DFT results

borophosphosilicate glass with a 3:2:14 molar ratio of boron to phosphorus to silicon (model composition Si$_{28}$B$_{6}$P$_{4}$O$_{75}$), one Kr atom, in the ring of 5 Si, 2 B and 7 O forming one cell's limiting constriction, whose centre lies 2.01 Å from the nearest atom of the undistorted network, shortest contact 2.63 Å for Kr···O; rev-vdW-DF2 on r²SCAN+rVV10 geometries (remark: not checked against measurements; the glass is a bond-switching model; bonds of the glass change; counted from a lower form of the glass); gas permeation barrier, taken as the maximum insertion energy along the easiest path through the glass with respect to the free gas 2.30 eV; percolation barrier for diffusion through the glass, measured from the deepest site 2.47 eV
polar orthorhombic (Pca21) HfO2 with Dy on 6.25% of the cation sites and compensating vacancies on 1.56% of the O sites, stress-free, one quasi-random Hf30Dy2O63 cell, single domain, axis 1 the long one and 3 along the polarization as counted from fluorite; r²SCAN+rVV10 (remark: not checked against measurements); piezoelectric tensor component e$_{33}$ -1.37 C/m²; piezoelectric tensor component e$_{31}$ -1.37 C/m²; piezoelectric tensor component e$_{32}$ -1.42 C/m²; piezoelectric tensor component e$_{15}$ -0.19 C/m²; piezoelectric tensor component e$_{24}$ 0.61 C/m²
WF6 adsorbed on Mo(110), with half a layer of O in threefold hollows (2×1), coverage 0.89 per nm², intact; rev-vdW-DF2; min. d(W–O), adsorbate W to surface O 2.00 angstrom
Si(100)-(2×1), with one H on each dimer atom, reaction Hf(NEtMe)4 → Hf(NEtMe)3* + NEtMe* (opening one of the surface's Si-Si bonds; Hf(NEtMe)4 = tetrakis(ethylmethylamido)hafnium), 1.18 nm² cell; HSE06-D3(BJ)//r²SCAN+rVV10 (remark: r2SCAN+rVV10 missed its lab check on barriers; crowded by its periodic images); barrier height measured from the adsorbed state 1.26 eV; apparent barrier (transition state vs. separated reactants) 0.30 eV
Ta(NtBu)(NEt2)3 adsorbed on fluorinated α-Al2O3(0001), with 15.3 bridging F per nm², molecularly adsorbed at 0.73 per nm²; HSE06-D3//r²SCAN+rVV10 (remark: not checked against measurements); electronic adsorption energy ΔE$_{ads}$, exothermic negative -1.07 eV
gas-phase reaction Hf(CH3O)3Cp + SiF(OH)(OSiH3)2 → Hf(OSiF(OSiH3)2)(CH3O)3 + CpH, second reactant: a molecular model of a silanol beside a fluoride; surface modeled: silica; r²SCAN-D4//ωB97X-D3(BJ) (remark: not checked against measurements); enthalpy of activation at 298 K (singlet pathway, from separated reactants) 3.5 kJ mol⁻¹
clean TiN(100), Br atom (bonded to Hf, and to Ti of the surface; one of 4 alike) of intact adsorbed HfBr4, surface coverage 0.86 nm⁻²; r²SCAN ΔSCF on r²SCAN+rVV10 geometries (remark: its lab check passed, but had no case like this); Br 3d5/2 XPS peak position on a Fermi-referenced binding-energy scale calibrated with one measured line 69.93 eV
pair of neutral Be and Tc atoms in vacuum, zero of energy at infinitely separated atoms, lowest electronic state obtained; scalar-relativistic Hartree-Fock (remark: not checked against measurements); energy relative to the separated atoms at R = 1.4 Å 6.527 eV; energy relative to the separated atoms at R = 1.5 Å 4.638 eV; energy relative to the separated atoms at R = 1.6 Å 3.356 eV; energy relative to the separated atoms at R = 1.8 Å 1.852 eV; energy relative to the separated atoms at R = 2 Å 0.873 eV
AlMe3 adsorbed on bare amorphous HfO2, molecularly adsorbed at 0.84 per nm²; HSE06-D3//r²SCAN+rVV10 (remark: not checked against measurements; one small patch, and a learned potential made the glass); adsorption energy relative to half a TMA dimer in the gas phase -2.06 eV
TaH$_{3}$ on Si-terminated TaSi$_{2}$(10$\bar{1}$2); RPBE//rev-vdW-DF2 (remark: the same calculation in rev-vdW-DF2 missed its lab check; the surface itself rearranges); energy of formation from Ta(s) and H$_{2}$(g) -0.18 eV
3-layer stack of WSi2N4 in AbBcBbA BaAcAaB AbBcBbA stacking, stacking listed bottom to top, anions in uppercase; r²SCAN+rVV10 (remark: not checked against measurements); mean electrostatic potential at the atomic positions in layer 2 referenced to that in layer 1 (bottom layer counted first) 6.1 mV; interlayer electron transfer from layer 1 up to layer 2 0.00 ×10¹² cm⁻²; mean electrostatic potential at the atomic positions in layer 3 referenced to that in layer 2 (bottom layer counted first) -6.1 mV; interlayer electron transfer from layer 2 up to layer 3 0.00 ×10¹² cm⁻²
bare Ru(0001) surface, surface Ru atom (bonded to H and 9 Ru; level with the adsorbate-free surface's top heavy atom; one of 2 alike) beside reacted SiH2(NMe2)2 (split into C4H13N2Si (on Ru) and H (on Ru)), surface coverage 0.99 nm⁻²; PBEsol ΔSCF on r²SCAN+rVV10 geometries (remark: its lab check passed, but had no case like this; other products may be lower); Ru 3d5/2 XPS peak position on a Fermi-referenced binding-energy scale calibrated with one measured line 279.70 eV; Ru 3d5/2 chemical shift referenced to the substrate's own Ru 3d5/2 line -0.29 eV
half-Heusler SnAuMg (space group #216), after r2SCAN structural relaxation; r2SCAN; Sharvin conductance per unit area through the (001) plane 0.625 ×10¹⁵ S/m²; Sharvin conductance per unit area through the (110) plane 0.614 ×10¹⁵ S/m²; Sharvin conductance per unit area through the (111) plane 0.637 ×10¹⁵ S/m²
interstitial H near the interface of Si3N4 on the polar faces of Al0.25Ga0.75N, 5.4 Å into the amorphous Si3N4 from interface 2, the N face, (000-1), of Al0.25Ga0.75N against Si3N4, bonded to 1 N at charge +1, bonded to 1 Si at charge -1; HSE06 (remark: one site in one model; this method missed its lab check); one third of the trace of the 14N hyperfine tensor A, atom with the most spin, charge state 0 27.0 MHz
an isolated pair of neutral B and Se atoms, lowest electronic state found, relative to the separate atoms; scalar-relativistic Hartree-Fock (remark: not checked against measurements); energy relative to the separated atoms at R = 0.8 Å 84.37 eV; energy relative to the separated atoms at R = 0.9 Å 53.93 eV; energy relative to the separated atoms at R = 1 Å 33.35 eV; energy relative to the separated atoms at R = 1.1 Å 19.34 eV; energy relative to the separated atoms at R = 1.2 Å 10.02 eV; energy relative to the separated atoms at R = 1.3 Å 4.043 eV
LaZn5 (space group P6/mmm), r2SCAN structure; PBEsol + Boltzmann transport with a constant mean free path (remark: the same calculation in r2SCAN missed its lab check); apparent Hall density at T = 295 K based on the magnitude of the average R$_{H}$ 3.27 ×10²² cm⁻³; Hall mobility per nm of mean free path at 295 K 1.14 cm²/Vs
the reaction Al(N(CH3)2)2(acac)* → Al(N(CH3)2)2* + acac* on Al/Ni-terminated NiAl(110), acac: acetylacetonate; harmonic transition-state theory on RPBE//rev-vdW-DF2 (remark: the saddle has no imaginary mode on a rigid slab; the barrier may be too low, as DFT didn't follow the whole path; the saddle is mainly another motion than the bond's breaking); log10(k$_{1}$/s⁻¹), forward step, T = 200 °C -0.1; log10(k$_{1}$/s⁻¹), forward step, T = 300 °C 2.3; log10(k$_{1}$/s⁻¹), forward step, T = 400 °C 3.9; log₁₀(k_−1/s⁻¹), reverse step, per site with θ = 1 for each reacting adsorbate, T = 300 °C 5.5; log10 γ at 300 °C, γ = reaction probability per gas-surface collision -18.3
the gas-phase dissociative ionization e⁻ + Y(MeCp)2 → Y(MeCp) + MeCp⁺ + 2 e⁻; ωB97M-V//ωB97X-D3(BJ) (remark: not checked against measurements; a ground state's spin is unsure); minimum energy thermochemically required for the reaction at 0 K 12.03 eV
F_O in amorphous In-Ga-Zn-O (In:Ga:Zn = 3:2:1), O site originally coordinated by Ga (1.82 Å), Zn (1.88 Å) and In (2.14 Å), E$_{F}$ at the CBM, referenced to ½F$_{2}$ and ½O$_{2}$; HSE06 (relaxed in HSE06) (remark: a learned potential made the glass; not checked against measurements; one site in one model); formation energy in charge state +1 -0.89 eV; formation energy in charge state -1 0.75 eV
amorphous Ga-Zn-O with Ga:Zn = 1:1, O atom (bonded to 2 Ga and 1 Zn; 3.29 Å from the defect) at interstitial H (charge -1; as H on metal; nearest metals Zn at 1.7 Å, Zn at 1.9 Å, Zn at 2.3 Å, Zn at 2.8 Å and Zn at 3.0 Å); r2SCAN (remark: such values missed their lab check; a learned potential made the glass; usually not the lowest form at this charge; includes a lasting rearrangement of the glass); nuclear quadrupole coupling constant C_Q of ¹⁷O 4.19 MHz; asymmetry η$_{Q}$ of the quadrupole coupling tensor 0.61
Ca2Pd2In (space group C2/c), r2SCAN structure, axes b < c < a; r²SCAN + Boltzmann transport with a constant relaxation time (remark: this method missed its lab check on Hall coefficients for a constant mean free path; the mean Hall coefficient's sign depends on the scattering that is assumed); ordinary ⟨R$_{H}$⟩ (295 K, B → 0, orientation average) -3.44 ×10⁻¹⁰ m³/C
B substituting for one Si atom at a depth of 3.4 Å in Si/Ti-terminated TiSi(210), axes b < c < a; rev-vdW-DF2 (remark: this method missed its lab check on pure metals); ΔE for host + BH$_{3}$(g) → host with B in place of one Si + 3/2 H$_{2}$(g) + Si(s) -0.69 eV; segregation energy relative to the equivalent site 5.0 Å below the surface (negative if this site is favored) -0.12 eV
an isolated pair of neutral Ga and Hg atoms, lowest electronic state found, relative to the separate atoms; scalar-relativistic PBE0 (remark: not checked against measurements); energy relative to the separated atoms at R = 0.35 Å 8590.1 eV; energy relative to the separated atoms at R = 0.4 Å 5891.4 eV; energy relative to the separated atoms at R = 0.45 Å 4165.5 eV; energy relative to the separated atoms at R = 0.5 Å 2987.4 eV; energy relative to the separated atoms at R = 0.6 Å 1570.4 eV; energy relative to the separated atoms at R = 0.7 Å 879.9 eV
one Cs atom on free-standing graphene with a six-atom hole (one ring) whose 6 rim atoms are replaced by N; rev-vdW-DF2 on r²SCAN+rVV10 geometries (remark: the same calculation in r2SCAN+rVV10 missed its lab check); E$_{ads}$ at the most favorable site, referenced to the isolated atom, positive for binding 4.25 eV; E$_{TS}$ − E$_{free}$ atom for penetration through the sheet -3.66 eV; ΔE$_{min}$ (ref. adatom on pristine sheet) -2.72 eV; energy change from an adatom on the pristine sheet to the transition state for crossing the sheet -2.13 eV
oxidation of the Si-Si bond in the silicon cluster model Si(SiH$_{3}$)$_{2}$(OH)-SiH$_{3}$ by H$_{2}$O$_{2}$ in aqueous solution, 3 additional explicit water molecules, 1 M etchant, stepwise oxidation; LC-ωPBE-D3(BJ)/SMD//B3LYP-D4 (remark: this method missed its lab check); G(reactant complex) − G(separated reactants) at 25 °C 24.0 kJ mol⁻¹; G(adduct intermediate) − G(separated reactants) at 25 °C 88.3 kJ mol⁻¹; ΔG(TS2) vs. separated reactants (Si–O forming, Si–Si and O–O breaking, 3 H transfers, 25 °C) 119.0 kJ mol⁻¹; Gibbs free energy of the product complex relative to the separated reactants at 25 °C -487.6 kJ mol⁻¹
Pt(MeCp)(CH3)3 adsorbed on Si-terminated PtSi(011) (axes b < a < c); RPBE//rev-vdW-DF2 (remark: the same calculation in rev-vdW-DF2 missed its lab check); adsorbate binding energy (negative = attractive) 0.07 eV; reaction energy of formation from solid platinum, gaseous CH$_{4}$ and gaseous H$_{2}$ 10.81 eV
amorphous Ga-Zn-O with Ga:Zn = 5:1, O atom (neighbours Ga at 1.83 Å (which has 3 O), Zn at 1.93 Å (4 O), Ga at 1.95 Å (6 O); 2.91 Å from the defect) at an O vacancy holding one H (charge 0; as H on metal; the missing O was bonded to 3 Ga; nearest metals Ga at 1.9 Å, Ga at 1.9 Å, Ga at 2.0 Å, Ga at 3.6 Å and Zn at 3.7 Å); LAK on r²SCAN geometries (remark: a learned potential made the glass; this form is never the stable one in HSE06); s-projected atomic spin population (PAW sphere) 0.012 electrons; p component of the local spin magnetization in the PAW sphere 0.128 electrons
amorphous InGaZnO4 of low density (4.75 g/cm³), In atom (bonded to 5 O at 2.02 to 2.40 Å), defect-free, quenched sample 7; HSE06 on r²SCAN geometries (remark: such values missed their lab check, which had only other elements; a learned potential made the glass); ¹¹⁵In quadrupole coupling C_Q (eQV_zz/h) 228 MHz
gas-phase dissociative electron attachment e⁻ + AlH2(OtBu) → AlH(OtBu) + H⁻; r²SCAN-D4//ωB97X-D3(BJ) (remark: not checked against measurements); minimum energy thermochemically required for the reaction at 0 K 2.71 eV
SiOCH model surface of methylated a-SiO$_{2}$ (2.8 Si-CH$_{3}$/nm², 1.4 OH/nm²), reaction Hhfac → hfac* + H* (by O-H scission, opening one of the surface's Si-O bonds; Hhfac = hexafluoroacetylacetone (enol)), 1.45 nm² supercell; ωB97M-V//r²SCAN+rVV10 (remark: not checked against measurements; one patch of a glass that a learned potential made; the slab may have a lower form); adsorbed-product state energy with respect to the isolated reactants 0.08 eV
gas-phase dissociative electron attachment e⁻ + n-C6H14 → CH3CH2CHCH2CH2CH3 + H⁻, parent molecule: hexane; CCSD(T)//ωB97X-D3(BJ) (remark: not checked against measurements); minimum energy thermochemically required for the reaction at 0 K 3.48 eV
t-phase ZrO$_{2}$ (P42/nmc) with 6.25 cation % Sr filled layer by layer into adjacent cation planes stacked along [010] of the polar phase and compensating vacancies at 3.12% of the O positions, Zr$_{30}$Sr$_{2}$O$_{62}$ supercell, cell shape and volume relaxed to zero stress; r²SCAN+rVV10 (remark: not checked against measurements); calculated bandgap (counting any defect levels) 4.15 eV